First-principles data

Crystal & Symmetry & System & Method & Energy measured from that of the P-6m2 ordering with an unlike-pair fraction of 33% [meV/atom] \\
\hline
trigonal In2TeSe & P3m1, trigonal & P3m1 order with 0% unlike pairs & r2SCAN+D3(BJ) & -0.169 \\